At the DFT-HSE06 level, tetragonal Sc2HfInC [P4/mmm] (+1.5% uniaxial strain along [110]) (remark: without LO-TO splitting) shows a highest zone-center phonon frequency of 554 cm-1.
According to DFT-PBEsol, tetragonal Al4NP2As [P-4m2] has a calculated band gap of 0.89 eV.
At the HLE17 level, monoclinic K2Pd2PtTe4 [C2/m] (remark: doubtful) shows a mean electron effective mass of 0.69 m_e.
According to MACE-MPA-0 (machine-learned potential), tetragonal CsMg4PAs2 [P4/mmm] (at 3 GPa) has a lowest optical phonon at the zone centre (negative if imaginary) of 60.83 cm⁻¹.
According to DD-r²SCANH, orthorhombic BeCd4Se3Te2 [Imm2] (on the lattice of BeZn4Se3Te2) has a calculated band gap of 2.29 eV.
According to DFT-r2SCAN, FrGaO2 [I-42d] (-2.4% biaxial strain in the (001) plane) has a lowest optical phonon at the zone centre (negative if imaginary) of 26.00 cm⁻¹, a mean electronic relative permittivity of 3.527, a long-wavelength refractive index (mean over directions) of 1.878 and a birefringence (extraordinary less ordinary index) of -0.002.
According to MACE-MPA-0+D3(BJ) (machine-learned potential), monoclinic In4SeS3 [Cm] has a volume of 27.9 Å³/atom.
According to DFT-HSE06, orthorhombic Mo2CSi [Imm2] has a volume of 11.7 Å³/atom.
At the DFT-r2SCAN level, HfZn7 [Fm-3m] shows a density of 8.449 g/cm³, a mean distance to the nearest neighbour of 2.806 Å, a lattice constant a of 7.938 Å and a mean distance from the Zn site to its 12 nearest neighbours of 2.806 Å.
According to DFT-PBEsol, tetragonal Mg2RuPtCu4 [I4/mmm] (remark: without LO-TO splitting) has a highest zone-center phonon frequency of 337 cm-1.
According to PET-OMat-S (machine-learned potential), trigonal MgPb2SSe2 [P3m1] (remark: without LO-TO splitting) has a highest zone-center phonon frequency of 229 cm-1.
At the DFT-PBEsol level, IrAgCu2 [Pmm2] shows a phonon-limited resistivity at 300 K of 19.0 μΩ cm.
According to DFT-PBEsol, tetragonal Ti3Ru2Zn [P4/mmm] has a volume of 14.4 Å³/atom.
At the revTPSS level, trigonal Ni4BiP3Te4 [P3m1] shows a calculated band gap of 0.00 eV.
At the DFT-HSE06 level, MgLu2HfO6 [R-3] (remark: without LO-TO splitting) shows a highest zone-center phonon frequency of 681 cm-1.
According to DFT-PBEsol, orthorhombic Ba2PtO4 [Pbam] (remark: without LO-TO splitting) has a highest zone-center phonon frequency of 559 cm-1.